{"compound": "CrMo2Se4S2", "space_group": "Pc", "system": "at 300 K", "method": "r2SCAN+rVV10", "frequency ω at which the normalized cumulative κ_L of 100 nm grains reaches 50% [cm⁻¹]": 93, "frequency ω at which the normalized cumulative κ_L of 100 nm grains reaches 90% [cm⁻¹]": 151}